r2SCAN predicts that the 20 O atoms (those within 4 Å of the defect) at an O vacancy with one H 3.5 Å away (charge -1; as H on metal; the missing O was bonded to 2 Ga and 1 Zn; the metals nearest to the vacant site are Ga at 1.3 Å, Ga at 1.8 Å, Zn at 2.1 Å, Ga at 3.2 Å and Ga at 3.5 Å) in amorphous Ga-Zn mixed oxide with a molar Ga-to-Zn ratio of 2:1 (remark: not checked against measurements; a learned potential made the glass; metals trap two of the electrons; without the cell's charged background, about 0.2 eV higher per unit of positive charge) has a mean O 1s ΔBE (initial state, same atoms, defective minus defect-free) of -0.18 eV. ωB97X-D3(BJ) predicts that the reactant complex of the gas-phase abstraction In(CH3)3 + F → In(CH2)(CH3)2 + HF (doublet) has a ΔS(298 K, 1 bar) relative to separated reactants of -105.2 J/(mol K), an In–F bond length (additional bond between the reactants) of 2.00 Å, a Mayer bond order of the additional In–F bond between the two reactants of 0.75, a total Hirshfeld charge of the reactant 1 fragment of 0.42 e and a net spin population on the first reactant fragment of 0.99. r²SCAN+rVV10 on rev-vdW-DF2 geometries predicts that an ordered monolayer of the alcohol C4H10O (R-OH → RO* + H*, R = butyl, H* on a surface anion) on bare tetragonal SrTiO3(001), SrO-ended (3.3 molecules/nm², 1 per cell) (remark: this kind of calculation missed its lab check; such changes were mostly too negative) has a coating-induced vacuum level shift without band bending of 1.31 eV. r²SCAN+rVV10//rev-vdW-DF2 predicts that the conversion of 5 Ti(CH3)Cl3 and 27 SiHCl3 gas molecules into one formula unit of solid Ti5Si3 plus 24 SiCl4, 11 H2 and 5 CH4 in the gas phase (remark: this method missed its lab check, putting depositions too far uphill) has a reaction energy without zero-point or thermal corrections of -2.68 eV, a ΔrG at 200 °C, pi = 1 bar for every gas of -3.86 eV, a ΔrG at 300 °C, pi = 1 bar for every gas of -4.09 eV and a ΔrG at 400 °C, pi = 1 bar for every gas of -4.33 eV. HSE06 on r²SCAN geometries gives an O atom (bonded to 3 In and 1 Zn; 3.96 Å from the defect) at interstitial H (charge -1; as H on metal; nearest metals Zn at 1.7 Å, In at 1.9 Å, In at 2.2 Å, In at 2.8 Å and In at 3.2 Å) in amorphous 3:1:2 indium-gallium-zinc oxide (remark: such values missed their lab check; a learned potential made the glass; usually not the lowest form at this charge) a ¹⁷O quadrupolar coupling constant C_Q of 2.82 MHz. optB88-vdW on rev-vdW-DF2 geometries predicts that an ordered monolayer of the sulfonic acid C6H6O3S (R-SO3H → RSO3* + H*, R = phenyl, H* on a surface anion) on pristine (100) face of MgO (3.25 molecules/nm², 2 per cell) (remark: this kind of calculation missed its lab check; such changes were mostly too negative) has a coating-induced vacuum level shift without band bending of -0.53 eV. r²SCAN+rVV10 gives the band of the rock of CH3 bonded to Si (mixed with the antisymmetric Si-C stretch of CH3 bonded to Si; the 3rd highest in wavenumber of 3 such; 3 modes per cell) at the reacting site after the step SiMe3(NMe2) → SiMe3* + NMe2* on W(110)-(2×1)-O surface, 0.5 ML O in threefold hollows (A_cell = 1.1 nm²) (remark: such values missed their lab check in r2SCAN+rVV10; the product may have lower forms) an ω_harm (intensity-weighted mean) of 675 cm-1 and a harmonic freq. (deuterated, H → D) of 531 cm-1. r²SCAN+rVV10 predicts that a Bi-on-Sb substitution (Bi_{Sb}) in orthorhombic antimony selenide (Wyckoff 4c, CN = 6 (Se), d_avg = 2.95 Å) has a shortest Bi–Se separation, defect charge +2 of 2.80 Å and a distance of the Bi atom from the lattice site, charge +2 of 0.51 Å. DD-PBE0 on HSE06 geometries gives a B-on-Ga substitution next to an O-on-As substitution (B_{Ga}–O_{As}) in zincblende gallium arsenide [#216] (charge 0, spin 1/2, about C3v symmetry, nucleus: As with 1 B at 2.06 Å and 3 Ga at 2.47 to 2.49 Å, 2.06 Å from the atom with the most spin, mean of 3 alike) (remark: this charge is never the stable one) an arsenic-75 quadrupolar coupling constant CQ of 8.08 MHz and a net spin within the atom's Voronoi cell of 0.005 electrons. DD-r²SCAN predicts that Mg on Ga's site next to Mn on Ga's site in wurtzite GaN [P63mc] (in its lowest form at each charge) (remark: not checked against measurements) has a (+1/0) defect level above the top of the valence band of 1.04 eV, a pressure coefficient of the energy separation from the VBM up to the (+1/0) level of 5 meV/GPa and a pressure coefficient of the (+1/0) transition level relative to the conduction band, as depth below the CBM of 33 meV/GPa. r2SCAN predicts that an Os-on-Ti substitution (Os_{Ti}) in rutile (titanium dioxide) (spin-polarized, total moment 2 μB at charge state 0 and 1 μB at charge state -1) (remark: depends on the cell's size; the host also self-traps holes; such values missed their lab check) has a PL FWHM (0 K, hole capture, initial charge -1) of 0.42 eV. r²SCAN+rVV10 gives La/Nb co-doped tetragonal HfO2 (P42/nmc) with 6.25% La and 6.25% Nb on the cation sites (in-plane cell vectors of the polar phase's (001) plane scaled by 0% biaxial strain, own orientation of lowest energy, one special quasi-random Hf28La2Nb2O64 cell) (remark: this method missed its lab check; the tetragonal cell is distorted, and is tetragonal only on average) a film energy relative to the polar orthorhombic phase (Pca2_1) film of 42.0 meV per formula unit.